First-principles data

Calculations on the point defect Cs_Sr in AlGaSrTe₄ (I222, No. 23) (1 in every 4 substituted) with PBE yield a lattice constant a of 6.759 Å, a lattice constant b of 8.540 Å, a lattice constant c of 8.571 Å, a mean distance from the doped site to its 8 nearest neighbours of 3.745 Å and a change in volume per atom of 4.475 %. With PBE, we obtain for the point defect Sc_Ti in C54 TiSi₂ (-3% biaxial strain in the (010) plane, 1/12 doping) a lattice constant a of 4.663 Å, a lattice constant b of 8.302 Å, a lattice constant c of 8.359 Å, a mean distance from the doped site to its 10 nearest neighbours of 2.677 Å and a change in volume per atom of 0.569 %. Calculations on the (110) surface of PtNiGeSi (P4mm) (9.5 Å film) with PBEsol yield a density of states within about 0.2 eV of the Fermi level of 0.244 states/eV per atom. With r2SCAN, we obtain for the (100) surface plane of matlockite-type BaFI (P4/nmm, No. 129) (slab thickness = 11.5 Å) (remark: doubtful: it includes the strain energy of another functional's geometry) a surface energy of 0.38 J/m2. Calculations on the neutral point defect V_Cd in Hg₃CdTe₄ (P4̄3m, No. 215) (32-atom supercell, elemental reference states) with PBEsol (remark: doubtful) yield a formation energy of 1.77 eV. Calculations on Ta₆Ti (R3̄, No. 148) with vdW-DF-cx yield a volume of 17.6 Å³/atom. With vdW-DF, we obtain for Li₈Ge₂SO₇ (Pm, No. 6) a volume of 11.6 Å³/atom. With PBEsol, we obtain for the point defect Sn_Sc in GaScO₃ (R3c, No. 161) (Sn doping level: 25%) (remark: doubtful) a net spin moment of the cell of 0.440 μB and a largest spin moment on one atom of 0.068 μB.